transition-state theory on HSE06-D3(BJ)//r2SCAN+rVV10 gives the reaction [C2H2N3]* + Mo(CO)6 → [C2H2N3]Mo(CO)5* + CO at a full inhibitor layer of 1,2,4-triazole (bound by triazole + OH* → C2H2N3* + H2O; 2.7 per nm²), less one molecule per cell, on a-Al2O3 with a surface OH coverage of 7.2 per nm² (supercell area 1.11 nm², p_gas = 10 Pa) (remark: not checked against measurements; an unconfirmed saddle; one patch of a glass that a learned potential made; the slab has a lower form; with estimated vibrations) a log10 of the rate constant of the reaction from the adsorbed state in s⁻¹ (250 °C) of -0.7.
transition-state theory on rev-vdW-DF2//r2SCAN+rVV10 predicts that the reaction MoCl5 → MoCl4* + Cl* at a full inhibitor layer of butylamine (bound by BuNH2 → C4H10N* + ½ H2; 6.1 per nm²), less one molecule per cell, on clean W(110) (supercell area 1.48 nm², p_gas = 10 Pa) (remark: not checked against measurements; from a constrained structure, not a true saddle; other bonds change too; the adsorbed precursor is ionized, so this holds only at about one per cell; the inhibitors move aside, over an unknown barrier; the top may be a constrained point on the way into the layer; with estimated vibrations) has a log10 of the rate constant of the reaction from the adsorbed state in s⁻¹ (400 °C) of 3.1.
transition-state theory on rev-vdW-DF2//r2SCAN+rVV10 predicts that the reaction RuO4 → RuO4* (in which the surface's Si-N bond parts) at a full inhibitor layer of acetylacetone (enol) (bound by Hacac + NH2* → C5H7O2* + NH3; 3.4 per nm²) on amorphous Si3N4 with 4.3 NH2 and 4.3 NH per 100 Å² of surface (supercell area 1.16 nm², p_gas = 10 Pa) (remark: not checked against measurements; from a constrained structure, not a true saddle; its edge-sharing tetrahedra may be unusually reactive; one patch of a glass that a learned potential made; the slab has a lower form; with estimated vibrations) has a log10 of the rate constant of the reaction from the adsorbed state in s⁻¹ (250 °C) of -17.0.
transition-state theory on ωB97M-V//r2SCAN+rVV10 gives the reaction O-H* + Mo(cht)(CO)3 → O-Mo(CO)3(cht·H)* (Mo(cht)(CO)3 = tricarbonyl(cycloheptatriene)molybdenum) at a full inhibitor layer of bis(dimethylamino)dimethylsilane (bound by SiMe2(NMe2)2 + H* → SiC4H12N* + C2H7N; 2.1 per nm²) on amorphous SiO2 with 4.1 OH per nm² (1.45 nm² cell, gas at 10 Pa) (remark: not checked against measurements; one patch of a glass that a learned potential made; the slab has a lower form; with estimated vibrations) a log10 of the rate constant of the reaction from the adsorbed state in s⁻¹ (250 °C) of -4.4.
transition-state theory on optB88-vdW//r2SCAN+rVV10 gives the reaction Ru(tmm)(CO)3 → C7H5O3Ru* + H* (by C-H scission; Ru(tmm)(CO)3 = tricarbonyl(trimethylenemethane)ruthenium) at a full inhibitor layer of iodoethane (bound by EtI → C2H4* + I* + ½ H2; 2.5 per nm²) on clean Ru(0001) (supercell area 1.57 nm², p_gas = 10 Pa) (remark: not checked against measurements; an unconfirmed saddle; with estimated vibrations) a log10 of the rate constant of the reaction from the adsorbed state in s⁻¹ (250 °C) of -0.4.
transition-state theory on ωB97M-V//r2SCAN+rVV10 gives the reaction MoOCl3* + H2 → MoHCl3(OH)* (with further changes of bonds) on OH-terminated a-HfO2 (6.7 groups/nm²) with MoOCl4 dissociatively chemisorbed as MoOCl3* + Cl* (supercell area 1.19 nm², p_gas = 10 Pa) (remark: not checked against measurements; one patch of a glass that a learned potential made; other bonds change too; the precursor's own reaction is doubtful; the reference surface relaxed to a lower form; with estimated vibrations) a log10 of the rate constant of the reaction from the adsorbed state in s⁻¹ (250 °C) of -10.3.